DFT results

At the r2SCAN+rVV10 level, the etch step (*O)3SiF + HCl(g) + NH3(g) → (*O)2SiClF + *OH + NH3(g) (HCl breaking the Si-O back bond, with NH3 as the proton's relay) on amorphous SiO2 with 4.1 OH per nm² (at the Si that starts bonded to F at 1.58, O at 1.60, O at 1.61 and O at 1.63 Å, whose 1.63 Å bond breaks, 1.45 nm² cell) (remark: a proton is already shared or passed in the adsorbed state; one patch of a glass that a learned potential made; one site of one small amorphous model; the reference surface relaxed to a lower form; the saddle covers only a later part of the step; the surface is metastable, as it has a lower form) shows a zero-point correction to the activation barrier (from the adsorbed state) of -0.12 eV. According to r2SCAN+rVV10, the etch step (*Ge)(*GeH)2Ge• + COF2(g) → (*Ge)(*GeH)2GeF + COF(g) (the dangling bond taking F from COF2) on Ge(110) surface with each topmost Ge atom bonded to one H atom (lateral cell size: 1.36 nm²) has a zero-point correction to the activation barrier (from the adsorbed state) of -0.09 eV, a zero-point correction to the transition-state energy (relative to the separated reactants) of -0.08 eV, a zero-point correction to the adsorption energy before reaction of 0.02 eV and a zero-point correction to the reaction energy (from the separated reactants to the separated products) of -0.10 eV. According to r2SCAN+rVV10, the etch step (*N)2SiF2 + COF2(g) → (*N)SiF3 + *N(COF) (COF2 breaking the Si-N back bond; once the site has reacted with 1 HF; the site also has a dative bond to *NH2) on β-Si3N4(0001) with a mixed termination of 6.0 NH and 6.0 F per nm² (lateral cell size: 1.50 nm²) has a zero-point correction to the activation barrier (from the adsorbed state) of -0.02 eV, a zero-point correction to the transition-state energy (relative to the separated reactants) of 0.00 eV, a zero-point correction to the adsorption energy before reaction of 0.02 eV and a zero-point correction to the reaction energy (from the separated reactants to the product) of 0.05 eV. At the r2SCAN+rVV10 level, the reaction CH3* → CH2* + H* (decomposition of an adsorbed fragment; the group's H moves to a surface Si atom that is bonded to its site, and its C atom bonds to a surface Si atom that is bonded to its site) at neighbouring atoms of two dimers in one row (Si-CH3 and Si-H) on otherwise clean Si(001)-2×1 (computational cell spanning 2.36 nm^2) shows a zero-point correction to the activation barrier of -0.13 eV. At the r2SCAN+rVV10 level, the reaction O-H* + ZrCp(NMe2)3 → O-Zr(C5H5)(NMe2)2* + HNMe2 (first ligand exchange) on Cl-treated α-Al2O3(0001) with 5.1 terminal Cl and 5.1 μ-OH per nm² (1.37 nm² simulation cell) (remark: the saddle covers only a later part of the step) shows a zero-point correction to the activation barrier (from an intermediate) of -0.04 eV and a zero-point correction to the transition-state energy (relative to the separated reactants) of 0.07 eV. According to r2SCAN+rVV10, the reaction SiCl3CH3(g) → SiCl2CH3* + Cl* (dissociative adsorption) at the two atoms of one dimer (bare Si and bare Si) on 3C-SiC(001)-2×1 with the rest of the surface covered by H (1.52 nm² simulation cell) has a zero-point correction to the activation barrier (from the adsorbed state) of 0.01 eV, a zero-point correction to the transition-state energy (relative to the separated reactants) of 0.03 eV, a zero-point correction to the adsorption energy before reaction of 0.02 eV and a zero-point correction to the reaction energy (from the separated reactants to the product) of 0.07 eV. At the r2SCAN+rVV10 level, the etch step *Ga + *NH2 + HF(g) + NH3(g) → *Ga-F + NH3(g) + NH3(g) (HF turning NH2 into NH3, with NH3 as the proton's relay) on GaN(10-10) with each topmost Ga capped by one NH2 and each topmost N by one H (lateral cell size: 0.99 nm²) (remark: the saddle covers only a later part of the step) shows a zero-point correction to the activation barrier (from an intermediate) of 0.01 eV and a zero-point correction to the transition-state energy (relative to the separated reactants) of 0.24 eV.